CrMo3O12 (Pm, no. 6), uniaxial strain ∥ [010]: +1%, transverse dimensions constant / rVV10 / harmonic mean of the directional hole effective masses: 1.889 m_e / E_strain: 0.881 meV atom⁻¹ / tension-positive uniaxial stress: 2.190 GPa
Hf2CN (P4/mmm, no. 123), -2.4% biaxial strain in (001), no Poisson relaxation / PET-MAD-S 1.6 (machine-learned potential) / min. optical phonon freq. at Γ (imag. as negative): 140.5 cm⁻¹
Cu3TaTe3Se (R3m, no. 160), +2.4% biaxial strain in (10-10), no Poisson relaxation / r²SCAN0 / theoretical electronic band gap: 2.56 eV
ordered Ge0.25Si0.75 (R3m, no. 160), biaxial ε_∥ = +0.75%, (0001) plane / DFT (LDA) / cell volume per atom: 20.3 A^3/atom
SnMgO2, two-dimensional crystal, isotropic in-plane strain of -2% / DFT-PBE / IP: 5.05 eV
RuTaNbO6 (C2/m, no. 12) / DFT-PBE (remark: doubtful) / electronic density of states near the Fermi level (within about 0.4 eV): 0.388 states/eV per atom
B2 AuZn (Pm-3m), -3.6% biaxial strain in the (001) plane, other dimensions held / SevenNet-0 (machine-learned potential) / E_strain: 31.92 meV atom⁻¹ / mean in-plane stress σ_∥ (positive = tensile): -9.538 GPa
In2SeS, sheet, +4% uniaxial strain in its plane, at right angles to a shortest lattice vector / PBEsol+D3 (remark: doubtful) / harmonic mean of the directional hole effective masses: 2.538 m_e